First-principles data

Compound	Symmetry	Case	Method	Remark	Surface energy [J/m2]
CuAu-ordered InGaSb2	P-4m2	(112) surface	r2SCAN+rVV10	-	0.59
Cr4Fe2O15(110) slab	P1, No. 1	-	r2SCAN+U+rVV10	perhaps lowered by a distortion	0.42
CF2(100) slab	Pnma, No. 62	-	r2SCAN+rVV10	-	0.12
antifluorite Rb2Se(110) slab	Fm-3m, No. 225	-	r2SCAN+rVV10	-	0.28
Hf3O8Si(111) slab	P-43m, No. 215	-	r2SCAN+rVV10	-	1.73
In23MoAs8Te24	Cm	(100) surface	r2SCAN+rVV10	may be polar	0.46
CuO3Ta(10-1) slab	P21/c, No. 14	-	r2SCAN+U+rVV10	-	1.14
Ge2O6Ti(100) slab	P42/mnm, No. 136	-	DFT-r2SCAN	-	1.04
Ca2BeSb2	I-42d	(001) surface	DFT-r2SCAN	may be polar	0.84
Al2Se3(310) slab	Cmc21, No. 36	-	DFT-r2SCAN	-	0.40
Ni2Pt9CuZn3Al	Pmmm	(101) surface	DFT-r2SCAN	-	1.61
Ag24Br8OS7(101) slab	P-1, No. 2	-	DFT-r2SCAN	perhaps lowered by a distortion	0.17